Calculated properties

mBEEF gives a neutral vacant nitrogen site (site 3 of 3) in C3 Mo1 N3 Nb5 (P3m1) (vs. pure elements, 48 atoms/cell) (remark: doubtful: it includes the strain energy of another functional's geometry) an E_f of 2.3 eV.
rVV10 gives neutral antisite tin on the cadmium sublattice in Br6 Cd2 Sn1 (C2/m) (vs. pure elements, 36 atoms/cell) an E_f of 0.2 eV.
rVV10 predicts that neutral antisite titanium on the platinum sublattice (site 1 of 2) in Hf1 Pt2 Se8 Ti1 (C2) (vs. pure elements, 36 atoms/cell) (remark: doubtful: it relaxed to a cell whose proportions differ from the given one's by over 8%) has an E_f of -2.3 eV.
SG4 gives a neutral Au vacancy (site 2 of 5) in TaAu5 (Amm2) (36-atom cell, Ta-rich) (remark: doubtful: it includes the strain energy of another functional's geometry) an E_f of 1.5 eV.
BEEF-vdW gives a neutral vacant hafnium site (6-fold site) in C2 Hf3 Si1 (P6₃/mmc) (vs. pure elements, 36 atoms/cell) (remark: doubtful: it includes the strain energy of another functional's geometry) an E_f of 7.3 eV.
DFT-PBEsol gives a neutral Co vacancy (next to 12 Co) in MnCo7 (Fm-3m) (32-atom cell, Co-rich) an E_f of 2.1 eV.
rVV10 predicts that a neutral Se vacancy in TiMoSeTe3 (P-1) (24-atom cell, from the pure elements) has an E_f of 2.2 eV.
BLYP predicts that a neutral vacant mercury site (next to 2 Se and 2 Te) in Hg3 S1 Se1 Te1 (Imm2) (vs. pure elements, 30 atoms/cell) (remark: doubtful: it includes the strain energy of another functional's geometry) has an E_f of 1.1 eV.
DFT-PBEsol predicts that a neutral Au-on-Ge antisite in BaAuGe (P63/mmc) (24-atom cell, from the pure elements) (remark: doubtful) has an E_f of 0.1 eV.
DFT-r2SCAN predicts that a neutral Te vacancy (3-fold site) in Al2Te3 (I41md) (40-atom cell, Te-rich) has an E_f of 2.9 eV.
DFT-PBEsol predicts that a neutral vacant oxygen site (2-fold site) in Ba1 Cl2 O8 (Fddd) (vs. pure elements, 44 atoms/cell) has an E_f of 0.3 eV.
rVV10 gives a neutral vacant fluorine site (site 4 of 4) in F4 Ge2 O1 (Cc) (vs. pure elements, 28 atoms/cell) an E_f of 3.9 eV.